Calculated properties

interstitial H near the interface of SiO2 on relaxed Si0.25Ge0.75(001), 8.6 Å deep in Si$_{0.25}$Ge$_{0.75}$ (interface 1), coordination 1 Ge + 1 Si in charge state +1, 1 Si in charge state -1 by DFT-r2SCAN (remark: one site in one model; one charge is only metastable; the same calculation in HSE06 missed its lab check) -> 0/-1 trap level above the Si$_{0.25}$Ge$_{0.75}$ valence band edge -0.08 eV